First-principles data

SrAl2Ga2S7 (space group P-1, no. 2) was studied in CAM-B3LYP, where its calculated band gap equals 6.24 eV.
Within r2SCAN, Sr2NiGe (space group R3m, no. 160) is found to have an energy of formation of -0.42 eV/atom.
Within HSE06, ZrRu2Sn (space group Fm-3m, no. 225) is found to have a volume of 16.4 Å³/atom.
Rb2BaCd2O4 (space group C2/m, no. 12) (with the lattice vectors of Cs2BaCd2O4) was studied in DD-RSH-CAM, where its calculated smallest direct gap equals 4.150 eV.
Within HLE17, In2AlN3 (space group P3m1, no. 156) (under 5 GPa) is found to have a calculated smallest direct gap of 0.875 eV.
Within LDA, MnPtNi2 (space group P4/mmm, no. 123) is found to have a volume of 11.7 Å³/atom.
Rb2PbF2Cl2 (space group I4/mmm, no. 139) was studied in r2SCAN, where its energy of formation equals -2.34 eV/atom.
In4As2PSb (space group I-4) (-1% biaxial strain in the (001) plane) was studied in r2SCAN (remark: without LO-TO splitting), where its top optical phonon equals 300 cm-1.
In experiments on unstrained MgSe (zinc blende, F-43m), the band gap is 4.05 eV (300 K). wurtzite MgSe (space group P63mc) (-0.75% biaxial strain in the (11-20) plane) was studied in r2SCAN, where its calculated smallest direct gap equals 3.356 eV.
Within WC, LiHfPdAl (space group F-43m) is found to have a volume of 15.4 Å³/atom.
Within SCAN+rVV10, ZrMoS3Te (space group P3m1) (at 4 GPa) (remark: doubtful) is found to have a volume of 19.8 Å³/atom.
ordered MgSi0.5Ge0.5O3 (space group R3, no. 146) was studied in mBJ, where its calculated band gap equals 6.58 eV.